Calculated properties

r2SCAN run on 4H-germanium finished: calculated widest band gap in the vicinity of the Fermi level = 0.259 eV, calculated gap between the highest occupied and lowest unoccupied levels = 0.259 eV